Task: estimate the PBEsol+U result for W_Mg in orthorhombic magnesium germanium nitride (1 in 8) (remark: doubtful: differences from other cells or methods may come from unequal k-meshes, smearings or other settings).
Answer: highest spin moment of any atom 1.368 μ_B

Q: What does r²SCAN give for orthorhombic LaCrS₃ (space group Pnma, #62)?
A: The highest spin moment of any atom is 2.892 μ_B.